Simulation summary

With vdW-DF-cx, we obtain for rhombohedral Cs₂SnHgCl₆ (R3̄) a calculated band gap of 0.48 eV.

Calculations on TaSiCSn (R3m) with HSE06 yield a density of states within about 0.2 eV of the Fermi level of 0.514 states/eV per atom and a mean Fermi velocity of 4.412 10⁵ m/s.

Calculations on ZnYSn2 (P4/mmm) with HSE06 (remark: without LO-TO splitting) yield a top optical phonon of 187 cm-1.

Calculations on PtPbBiO6 (P312) (+2.4% biaxial strain in the (0001) plane, other dimensions held) with SevenNet-0 (machine-learned potential) yield a lowest optical phonon at the zone centre (negative if imaginary) of 49.09 cm⁻¹.

With HSE06, we obtain for trigonal TiMoSi₂C₄ (P3m1) (at p = 12 GPa) a calculated band gap of 0.00 eV.

Calculations on monoclinic TaSn₃S₅TeSe₂ (Pm) with SOGGA (remark: doubtful: it includes the strain energy of another functional's geometry) yield an energy of formation of -0.47 eV/atom.

With MS2, we obtain for rock-salt CaO (Fm-3m) (+4.5% shear strain between [110] and [001]) a calculated band gap of 3.95 eV. When unstrained CaO (Fm-3m) is measured, the band gap is 7.0 eV.

Calculations on GeSe2 (P3121) with SevenNet-0 (machine-learned potential) yield an energy of formation of -0.22 eV/atom. As measured, GeSe2 (phase not stated) has a formation enthalpy of -93.2 kJ/mol (single crystal, 298.15 K, mean of two discrepant calorimetric methods, uncertainty 12 kJ/mol, fluorine combustion).

Calculations on triclinic Cu₂InAlTe₂Se₂ (P1) with HISS yield a calculated smallest direct gap of 1.975 eV and a hole mass (harmonic mean over directions) of 0.336 m_e.

With SevenNet-0 (machine-learned potential), we obtain for YZr2N3 (I4/mmm) a lowest optical phonon at the zone centre (negative if imaginary) of 125.6 cm⁻¹.

With HSE06, we obtain for hexagonal Ca₃Al₄Zn₂ (P6̄2m) (remark: doubtful) a density of states within about 0.2 eV of the Fermi level of 0.359 states/eV per atom.

With r²SCAN, we obtain for cubic Y₃InO (Pm3̄m) (lattice parameters set to Y₃AlO values) an electron-phonon coupling constant λ of 0.368 and an electrons' mean free path at 300 K of 5.991 nm.